An O atom (bonded to 3 In and 1 Ga; 3.52 Å from the defect) at interstitial H (charge -1; as H on metal; nearest metals Ga at 1.6 Å, Zn at 2.0 Å, Ga at 2.6 Å, Zn at 3.1 Å and In at 3.2 Å) in underdense amorphous InGaZnO4 of density 5.53 g/cm³ was studied in LAK on r²SCAN geometries (remark: such values missed their lab check; a learned potential made the glass; usually not the lowest form at this charge), where its ¹⁷O quadrupole coupling constant (C_Q) equals 2.59 MHz.